First-principles data

amorphous In-Zn oxide (In:Zn = 1:5), O atom (bonded to 1 In and 2 Zn; 2.81 Å from the defect) at an O vacancy (charge 0; the missing O was bonded to 1 In and 3 Zn; nearest metals Zn at 1.7 Å, Zn at 1.7 Å, Zn at 1.7 Å, In at 2.5 Å and In at 3.4 Å) / HSE06 on r²SCAN geometries (remark: such values missed their lab check; a learned potential made the glass) / ¹⁷O quadrupole coupling C_Q (eQV_zz/h) 3.67 MHz
amorphous In-Zn oxide (In:Zn = 1:2), In atom (bonded to 4 O and 1 H; to 5 O without the defect; 1.89 Å from the defect) at an O vacancy holding one H (charge +1; as H on metal; the missing O was bonded to 2 In and 1 Zn; nearest metals Zn at 1.8 Å, In at 2.0 Å, In at 2.3 Å, In at 3.2 Å and Zn at 3.5 Å) / r²SCAN (remark: not checked against measurements; a learned potential made the glass; without the cell's charged background, about 0.2 eV higher per unit of positive charge; with the core hole its sign may differ) / In 1s binding energy shift in the initial-state approximation, relative to the In mean in the pristine film 0.69 eV / initial-state indium 1s core-electron binding energy minus that of the same atom without the defect 0.75 eV
*AlH2F → *AlHF + *H on the Al/Ru-terminated RuAl(110) facet / RPBE//rev-vdW-DF2 (remark: the top lies below the separated reactants or products) / E_TS − E_IS, with the adsorbed reactant as initial state 0.04 eV / TS energy vs. gas-phase reactant -3.25 eV
interstitial hydrogen near the interface between HfO2 and Ge(001), 0.2 Å into the Ge from interface 1, the upper (001) face of Ge against HfO2, bonded to 1 O at charge +1, bonded to 1 O at charge -1 / HISS (remark: one site in one model; includes a wider rearrangement of the stack; its rebonding leaves an atom further out short of a bond; the H stays a proton, with its electrons on the stack's own atoms; the same calculation in HSE06 missed its lab check) / effective Hubbard correlation energy U of the defect at charge 0 -4.01 eV